1. Ba3BiO (space group Pm-3m), In substituting for Bi, 1 in 8: r2SCAN meta-GGA unit-cell edge length a 5.457 Å, doped-site bond distance d_avg, averaged over the 12 nearest neighbours 3.822 Å, relative variation of the volume per atom 0.542 %